First-principles data

PtCu4 (space group Immm), (001) surface, 19.5 Å film
functional: MEAM (force field)
surface formation energy: 1.4 J/m2

Ti2TaAl3 (space group Pmmm), (110) surface, 9.2 Å film
functional: PBEsol
surface formation energy: 2.0 J/m2

rutile SnO2 (space group P42/mnm), (100) surface, 9.5 Å film
functional: PBE+D3
surface formation energy: 1.3 J/m2

ordered Ga0.5Al0.5Sb (space group R3m), (11-20) surface, 13.2 Å film
functional: PBEsol
remark: doubtful: it includes the strain energy of another functional's geometry
surface formation energy: 0.6 J/m2

CdHgSeTe (space group P3m1), (11-20) surface, 4.5 Å film
functional: PBE
remark: doubtful: it includes the strain energy of another functional's geometry
surface formation energy: 0.2 J/m2

Li2NbBiO6 (space group R-3), (11-20) surface, 5.2 Å film
functional: SevenNet-l3i5 (machine-learned potential)
surface formation energy: 0.7 J/m2

CdMgSSe (space group P3m1), (11-20) surface, 4.2 Å film
functional: PBEsol
surface formation energy: 0.4 J/m2

dhcp Al (space group P63/mmc), (0001) surface, 16.5 Å film
functional: EAM (force field)
surface formation energy: 0.9 J/m2
measured: Al (fcc, Fm-3m): mean surface energy = 1.14 J/m²

FeB-type YNi, (010) surface, 10.3 Å film
functional: SevenNet-l3i5 (machine-learned potential)
surface formation energy: 1.0 J/m2

InP, (110) surface, 4.2 Å film
functional: PET-OMAD-S (machine-learned potential)
surface formation energy: 0.6 J/m2
measured: surface energy = 0.86 J/m² (single crystal, (110) face, indentation bend fracture)

alumotantite (AlTaO4), (010) surface, 5.6 Å film
functional: r²SCAN
surface formation energy: 1.0 J/m2

AlBN2 (space group P3m1), (11-20) surface, 4.3 Å film
functional: PET-MAD-S 1.6+D3(BJ) (machine-learned potential)
surface formation energy: 1.7 J/m2

hcp Cu (space group P63/mmc), (0001) surface, 14.9 Å film
functional: EAM (force field)
surface formation energy: 1.8 J/m2
measured: Cu (Fm-3m): mean surface energy = 1.78 J/m²

ordered Hf0.5Zr0.5O2 (space group P21), (001) surface, 15.6 Å film
functional: PBEsol
surface formation energy: 2.2 J/m2

CaPd2P2 (space group I4/mmm), (100) surface, 8.2 Å film
functional: r2SCAN+rVV10
remark: doubtful: it includes the strain energy of another functional's geometry
surface formation energy: 1.3 J/m2

hcp Ir, (11-20) surface, 6.9 Å film
functional: MEAM (force field)
surface formation energy: 3.0 J/m2